DFT results

With transition-state theory on ωB97M-V//r2SCAN+rVV10, we obtain for the etch step (*O)SiF3 + HF(g) + NH3(g) → *OH + NH3(g) + SiF4(g) (HF breaking the last Si-O back bond, with NH3 as the proton's relay; once the site has reacted with 1 HF) on α-quartz SiO2(0001) with 9.7 Q2 silanols (OH groups) per nm² (1.44 nm² surface cell) (remark: r2SCAN+rVV10 missed its lab check on barriers; a barrierless path may exist; a lower path may exist; the products lie above the transition state) a log10 of the rate constant of crossing the barrier in s⁻¹ (from an intermediate, 25 °C) of -6.6, a log10 of the rate constant of crossing the barrier in s⁻¹ (from an intermediate, 250 °C) of 2.3 and a log10 of the rate constant of crossing the barrier in s⁻¹ (from an intermediate, 600 °C) of 7.0.